* amorphous 2:1:1 indium-gallium-zinc oxide, O atom (bonded to 4 In; 2.96 Å from the defect) at interstitial H (charge +1; as a hydroxyl; nearest metals Zn at 2.3 Å, In at 2.6 Å, In at 2.7 Å, In at 2.9 Å and In at 2.9 Å): r²SCAN (remark: such values missed their lab check; a learned potential made the glass) ¹⁷O NMR quadrupolar coupling parameter C_Q -2.67 MHz, quadrupolar asymmetry parameter ηQ 0.32
* amorphous 1:1:4 indium-gallium-zinc oxide, O atom (bonded to 1 Ga and 3 Zn at 1.81 to 2.05 Å), quenched structure 2, no defects: LAK on r2SCAN geometries (remark: such values missed their lab check; a learned potential made the glass) ¹⁷O NMR quadrupolar coupling parameter C_Q -1.65 MHz